Simulation summary

Formula, Case, Method, Remark, Result
amorphous ternary oxide containing indium and zinc in a mole ratio of 2 to 1, "In atom (bonded to 4 O; to 5 O without the defect; 2.78 Å from the defect) at an O vacancy (charge +2; the missing O was bonded to 3 In and 1 Zn; nearest metals In at 2.3 Å, Zn at 2.4 Å, In at 2.7 Å, In at 2.8 Å and In at 3.0 Å)", LAK on r2SCAN geometries, "such values missed their lab check, which had only other elements; a learned potential made the glass; includes a lasting rearrangement of the glass", quadrupole coupling C_Q of ¹¹⁵In -262 MHz
amorphous ternary oxide containing indium and gallium in a mole ratio of 2 to 1, "In atom (bonded to 5 O at 2.12 to 2.21 Å), defect-free, quenched sample 6", LAK on r2SCAN geometries, "such values missed their lab check, which had only other elements; a learned potential made the glass", quadrupole coupling C_Q of ¹¹⁵In 366 MHz
non-crystalline In2O3, "In atom (neighbours O at 2.14, 2.17, 2.18, 2.25 and 2.28 Å; H at 1.85 Å; nearest metal In at 3.21 Å; 1.85 Å from the defect) at interstitial H (charge -1; as H on metal; nearest metals In at 1.9 Å, In at 2.8 Å, In at 2.8 Å, In at 3.1 Å and In at 3.5 Å)", r²SCAN, "such values missed their lab check, which had only other elements; a learned potential made the glass; usually not the lowest form at this charge; the sign means little, as η is near 1", quadrupole coupling C_Q of ¹¹⁵In 84 MHz; field-gradient asymmetry η 0.87
amorphous ternary oxide containing indium and zinc in a mole ratio of 5 to 1, "In atom (bonded to 6 O at 2.07 to 2.63 Å), defect-free, quenched sample 4", LAK on r2SCAN geometries, "such values missed their lab check, which had only other elements; a learned potential made the glass", quadrupole coupling C_Q of ¹¹⁵In -317 MHz